Task: estimate the ωB97X-D3(BJ) result for gaseous Hf(OtBu)2 (name: bis(tert-butoxo)hafnium).
Answer: vibrational zero-point energy 6.863 eV

Task: estimate the rev-vdW-DF2//r2SCAN+rVV10 result for the reaction O-H* + Ru(chd)(CO)3 → O-Ru(CO)3(chd·H)* (Ru(chd)(CO)3 = tricarbonyl(1,3-cyclohexadiene)ruthenium) on β-Si₃N₄(0001) with 6.0 OH/nm² and 6.0 NH/nm² (1.50 nm² surface unit cell) (remark: r2SCAN+rVV10 missed its lab check on barriers; a lower path may exist; the slab has a lower form).
Answer: Ea from the adsorbed state 1.21 eV and energy of the transition state with respect to the separated reactants 0.68 eV

Task: estimate the rev-vdW-DF2 with HSE06 band edges result for molybdenum-site lanthanum in 2H-molybdenum disulfide in No. 194 (chemical potentials referenced to the elemental phases) (remark: not converged with the cell's size; not checked against measurements).
Answer: defect formation enthalpy with the Fermi energy at midgap 1.83 eV and defect charge state q (EF at midgap) -2 e

Task: estimate the harmonic transition-state theory on rev-vdW-DF2 result for CCCC* dissociation into CCC* and C* on the Si-terminated IrSi(011) surface (lattice parameters b < a < c) (remark: this method missed its lab check on barriers; the barrier may be too low, as DFT didn't follow the whole path).
Answer: log10(k1/s⁻¹), forward step, T = 200 °C -5.1, log10(k1/s⁻¹), forward step, T = 300 °C -2.0, log10(k1/s⁻¹), forward step, T = 400 °C 0.1 and log10 of the reverse rate constant in s⁻¹ at 300 °C, per site at unit coverages 6.9

Q: What does r2SCAN give for a Zn atom (bonded to 4 O; 3.53 Å from the defect) at interstitial H (charge -1; as H on metal; nearest metals In at 1.8 Å, Ga at 1.9 Å, In at 2.8 Å, In at 3.0 Å and In at 3.2 Å) in amorphous oxide with a metal composition of In:Ga:Zn = 3:1:1 (remark: not checked against measurements; a learned potential made the glass; usually not the lowest form at this charge; without the cell's charged background, about 0.2 eV higher per unit of positive charge; with the core hole its sign may differ)?
A: The Zn 1s binding energy shift without final-state effects, relative to the Zn average in the defect-free film is -0.08 eV and the Zn 1s binding energy shift without final-state effects, relative to the same atom in the absence of the defect is 0.04 eV.

Q: What does r2SCAN on r2SCAN+rVV10 geometries give for intact adsorbed SiI4 on am-Al₂O₃ with a surface OH concentration of 7.2 per nm² (at a coverage of 0.90/nm²) (remark: one small patch, and a learned potential made the glass; the surface is metastable, as it has a lower form; at best metastable, as a reacted form is lower)?
A: The ΔE_vac relative to the adsorbate-free surface is 1.45 eV.

Q: What does HISS give for the sulfur-nickel pair (S(Si)–Niᵢ) in diamond cubic silicon (spin magnetic moments of 0 and 1 μB in charge states 0 and -1, respectively, metastable in charge state 0) (remark: it has rearranged away from the named sites; this method missed its lab check)?
A: The (0/-1) defect level above the top of the valence band is 0.89 eV and the (0/-1) defect level below the bottom of the conduction band is 0.54 eV.

Q: What does r2SCAN+SOC give for Re₃B in No. 63 (at the r2SCAN equilibrium geometry, lattice constants ordered a < c < b)?
A: The specific Sharvin conductance, (001) plane is 0.734 ×10¹⁵ S/m², the specific Sharvin conductance, (100) plane is 0.859 ×10¹⁵ S/m², the specific Sharvin conductance, (010) plane is 0.461 ×10¹⁵ S/m², the specific Sharvin conductance, (110) plane is 0.833 ×10¹⁵ S/m², the specific Sharvin conductance, (101) plane is 0.871 ×10¹⁵ S/m² and the specific Sharvin conductance, (011) plane is 0.679 ×10¹⁵ S/m².